DFT results

| Formula | System | Method | Remark | Result |
|---|---|---|---|---|
| amorphous In-Zn oxide (In:Zn = 5:1) | O atom (bonded to 2 In and 2 Zn; 2.90 Å from the defect) at interstitial H (charge -1; as a hydroxyl; nearest metals Zn at 2.2 Å, In at 2.4 Å, In at 2.5 Å, In at 2.7 Å and In at 3.1 Å) | HSE06 on r²SCAN geometries | such values missed their lab check; a learned potential made the glass; the structure isn't a minimum in HSE06; it may ionize in a larger cell; metals trap two of the electrons, and in HSE06 such forms are almost never as stable as charge +1; includes a lasting rearrangement of the glass; the sign means little, as η is near 1 | C_Q (e²qQ/h) of ¹⁷O -3.56 MHz |
| amorphous In-Ga-Zn oxide (In:Ga:Zn = 2:1:3) | O atom (bonded to 2 In and 2 Zn at 2.04 to 2.20 Å), defect-free, quenched sample 5 | LAK on r²SCAN geometries | such values missed their lab check; a learned potential made the glass | C_Q (e²qQ/h) of ¹⁷O -2.67 MHz |
| In-Ga-Zn oxide (amorphous, 2:3:1 metal atomic ratio) | O atom (bonded to 3 In at 2.08 to 2.14 Å), pristine structure from quench run 7 | LAK on r²SCAN geometries | such values missed their lab check; a learned potential made the glass | C_Q (e²qQ/h) of ¹⁷O 4.04 MHz |
| amorphous ternary oxide containing indium and zinc in a mole ratio of 1 to 2 | O atom (bonded to 1 In and 3 Zn; 2.85 Å from the defect) at interstitial H (charge +1; as a hydroxyl; nearest metals Zn at 2.4 Å, Zn at 2.4 Å, Zn at 2.5 Å, Zn at 2.6 Å and In at 2.8 Å) | HSE06 on r²SCAN geometries | such values missed their lab check; a learned potential made the glass | C_Q (e²qQ/h) of ¹⁷O 1.52 MHz |
| glassy In$_2$O$_3$ | O atom (bonded to 4 In; 2.56 Å from the defect) at an O vacancy with one H 2.8 Å away (charge -1; as H on metal; the missing O was bonded to 4 In; the metals nearest to the vacant site are In at 1.8 Å, In at 2.1 Å, In at 2.1 Å, In at 2.6 Å and In at 3.7 Å) | r²SCAN | such values missed their lab check; a learned potential made the glass; it may ionize in a larger cell; metals trap two of the electrons, and in HSE06 such forms are almost never as stable as charge +1 | C_Q (e²qQ/h) of ¹⁷O -3.28 MHz; asymmetry η$_Q$ of the quadrupole coupling tensor 0.55 |
| amorphous In-Ga-Zn oxide (In:Ga:Zn = 1:2:1) | O atom (bonded to 3 Ga; 3.35 Å from the defect) at interstitial H (charge +1; as a hydroxyl; nearest metals Ga at 2.4 Å, Ga at 2.5 Å, Zn at 2.9 Å, In at 3.1 Å and Ga at 3.2 Å) | LAK on r²SCAN geometries | such values missed their lab check; a learned potential made the glass | C_Q (e²qQ/h) of ¹⁷O 3.67 MHz |
| amorphous In-Ga-Zn oxide (In:Ga:Zn = 3:2:1) | O atom (bonded to 1 In and 2 Ga at 1.83 to 2.13 Å), defect-free, quenched sample 6 | r²SCAN with semicore states | such values missed their lab check; a learned potential made the glass | C_Q (e²qQ/h) of ¹⁷O 5.72 MHz |
| amorphous ternary oxide containing indium and gallium in a mole ratio of 1 to 2 | O atom (bonded to 3 Ga; 2.37 Å from the defect) at an O vacancy holding one H (charge +1; as H on metal; the missing O was bonded to 3 Ga; nearest metals Ga at 1.9 Å, Ga at 2.3 Å, Ga at 2.7 Å, Ga at 2.9 Å and Ga at 2.9 Å) | r²SCAN | such values missed their lab check; a learned potential made the glass | C_Q (e²qQ/h) of ¹⁷O 6.84 MHz; asymmetry η$_Q$ of the quadrupole coupling tensor 0.22 |
| amorphous Ga-Zn oxide (Ga:Zn = 5:1) | O atom (bonded to 3 Ga and 1 Zn at 1.87 to 2.23 Å), defect-free, quenched sample 7 | r²SCAN with semicore states | such values missed their lab check; a learned potential made the glass | C_Q (e²qQ/h) of ¹⁷O 3.34 MHz |
| amorphous InGaZnO$_4$ generated with a cooling rate of 270 K/ps | O atom (bonded to 1 Ga and 3 Zn; 3.16 Å from the defect) at interstitial H (charge +1; as a hydroxyl; nearest metals Zn at 2.3 Å, Zn at 2.6 Å, In at 2.7 Å, Ga at 2.7 Å and Zn at 2.7 Å) | HSE06 on r²SCAN geometries | such values missed their lab check; a learned potential made the glass | C_Q (e²qQ/h) of ¹⁷O -2.38 MHz |
| amorphous ternary oxide containing gallium and zinc in a mole ratio of 1 to 1 | O atom (bonded to 2 Ga and 1 Zn; 2.82 Å from the defect) at interstitial H (charge -1; as a hydroxyl; nearest metals Zn at 2.4 Å, Zn at 2.5 Å, Ga at 2.6 Å, Ga at 2.8 Å and Zn at 3.0 Å) | r²SCAN | such values missed their lab check; a learned potential made the glass; metals trap two of the electrons; includes a lasting rearrangement of the glass | C_Q (e²qQ/h) of ¹⁷O 4.76 MHz; asymmetry η$_Q$ of the quadrupole coupling tensor 0.60 |
| amorphous ternary oxide containing indium and gallium in a mole ratio of 1 to 5 | O atom (bonded to 2 In and 1 Ga at 1.81 to 2.17 Å), pristine structure from quench run 4 | r²SCAN with semicore states | such values missed their lab check; a learned potential made the glass | C_Q (e²qQ/h) of ¹⁷O 4.97 MHz |
| amorphous ternary oxide containing gallium and zinc in a mole ratio of 2 to 1 | O atom (bonded to 1 Ga and 2 Zn; 2.37 Å from the defect) at an O vacancy holding one H (charge +1; as H on metal; the missing O was bonded to 2 Ga and 2 Zn; nearest metals Ga at 1.7 Å, Ga at 2.2 Å, Zn at 2.5 Å, Zn at 2.5 Å and Zn at 2.9 Å) | HSE06 on r²SCAN geometries | such values missed their lab check; a learned potential made the glass | C_Q (e²qQ/h) of ¹⁷O 5.43 MHz |
| amorphous ternary oxide containing indium and zinc in a mole ratio of 2 to 1 | O atom (bonded to 4 In; 2.54 Å from the defect) at an O vacancy holding one H (charge -1; as H on metal; the missing O was bonded to 3 In; nearest metals In at 1.7 Å, In at 1.9 Å, In at 2.2 Å, In at 3.3 Å and In at 3.7 Å) | LAK on r²SCAN geometries | such values missed their lab check; a learned potential made the glass; it may ionize in a larger cell; metals trap two of the electrons, and in HSE06 such forms are almost never as stable as charge +1 | C_Q (e²qQ/h) of ¹⁷O 1.61 MHz |
| glassy Ga$_2$O$_3$ | O atom (bonded to 3 Ga; 2.08 Å from the defect) at an O vacancy (charge +2; the missing O was bonded to 3 Ga; nearest metals Ga at 2.4 Å, Ga at 2.7 Å, Ga at 2.8 Å, Ga at 3.0 Å and Ga at 3.0 Å) | r²SCAN | such values missed their lab check; a learned potential made the glass | C_Q (e²qQ/h) of ¹⁷O 6.20 MHz; asymmetry η$_Q$ of the quadrupole coupling tensor 0.36 |
| In-Ga-Zn oxide (amorphous, 1:3:6 metal atomic ratio) | O atom (bonded to 1 In, 1 Ga and 1 Zn at 1.81 to 2.07 Å), pristine structure from quench run 7 | r²SCAN with semicore states | such values missed their lab check; a learned potential made the glass | C_Q (e²qQ/h) of ¹⁷O 5.49 MHz |
| amorphous ternary oxide containing indium and gallium in a mole ratio of 1 to 1 | O atom (bonded to 1 In and 2 Ga at 1.85 to 2.20 Å), pristine structure from quench run 8 | r²SCAN with semicore states | such values missed their lab check; a learned potential made the glass | C_Q (e²qQ/h) of ¹⁷O 5.65 MHz |
| amorphous In-Ga-Zn oxide (In:Ga:Zn = 1:4:1) | O atom (bonded to 3 Ga; 3.11 Å from the defect) at an O vacancy (charge 0; the missing O was bonded to 3 Ga; nearest metals Ga at 1.5 Å, Ga at 1.6 Å, Ga at 2.6 Å, Ga at 3.5 Å and Zn at 3.5 Å) | LAK on r²SCAN geometries | such values missed their lab check; a learned potential made the glass; the sign means little, as η is near 1 | C_Q (e²qQ/h) of ¹⁷O 3.64 MHz |
| amorphous In-Ga oxide (In:Ga = 2:1) | O atom (bonded to 3 In at 2.09 to 2.14 Å), defect-free, quenched sample 7 | LAK on r²SCAN geometries | such values missed their lab check; a learned potential made the glass | C_Q (e²qQ/h) of ¹⁷O 3.66 MHz |
| In-Ga-Zn oxide (amorphous, 3:1:1 metal atomic ratio) | O atom (bonded to 3 In; 3.99 Å from the defect) at interstitial H (charge -1; as a hydroxyl; nearest metals Zn at 2.6 Å, In at 2.9 Å, In at 2.9 Å, Ga at 3.0 Å and In at 3.1 Å) | HSE06 on r²SCAN geometries | such values missed their lab check; a learned potential made the glass; it may ionize in a larger cell; metals trap two of the electrons, and in HSE06 such forms are almost never as stable as charge +1 | C_Q (e²qQ/h) of ¹⁷O 3.92 MHz |
| amorphous ternary oxide containing gallium and zinc in a mole ratio of 1 to 2 | O atom (bonded to 1 Ga and 3 Zn; 3.55 Å from the defect) at interstitial H (charge -1; as a hydroxyl; nearest metals Zn at 2.5 Å, Ga at 2.5 Å, Zn at 2.6 Å, Ga at 2.7 Å and Zn at 2.8 Å) | LAK on r²SCAN geometries | such values missed their lab check; a learned potential made the glass; it may ionize in a larger cell; metals trap two of the electrons, and in HSE06 such forms are almost never as stable as charge +1 | C_Q (e²qQ/h) of ¹⁷O -1.70 MHz |
| In-Ga-Zn oxide (amorphous, 1:1:2 metal atomic ratio) | O atom (bonded to 1 In and 2 Zn; 3.46 Å from the defect) at an O vacancy holding two H (charge +2; as one H on metal and a hydroxyl; the missing O was bonded to 1 In, 1 Ga and 2 Zn; nearest metals Zn at 2.0 Å, Zn at 2.0 Å, In at 2.2 Å, Ga at 2.4 Å and Zn at 3.4 Å) | LAK on r²SCAN geometries | such values missed their lab check; a learned potential made the glass | C_Q (e²qQ/h) of ¹⁷O 4.37 MHz |
| amorphous ternary oxide containing indium and zinc in a mole ratio of 1 to 5 | O atom (bonded to 4 Zn; 3.04 Å from the defect) at an O vacancy (charge +2; the missing O was bonded to 1 In and 3 Zn; nearest metals Zn at 2.2 Å, In at 2.3 Å, Zn at 2.3 Å, Zn at 2.5 Å and Zn at 3.3 Å) | r²SCAN | such values missed their lab check; a learned potential made the glass | C_Q (e²qQ/h) of ¹⁷O 2.39 MHz; asymmetry η$_Q$ of the quadrupole coupling tensor 0.81 |
| amorphous In-Zn oxide (In:Zn = 1:1) | O atom (bonded to 1 In and 2 Zn at 1.87 to 2.11 Å), defect-free, quenched sample 5 | LAK on r²SCAN geometries | such values missed their lab check; a learned potential made the glass | C_Q (e²qQ/h) of ¹⁷O 4.88 MHz |